First-principles data

rev-vdW-DF2 run on SiH2I2 adsorbed on Si-terminated TaSi2(10-12) with 11.8 × 10¹⁴ atoms/cm² of predeposited Si, in-plane cell area 1.53 nm² finished: intramolecular I–Si bond length of the adsorbed species = 2.47 Å, intramolecular Si–H bond length of the adsorbed species = 1.49 Å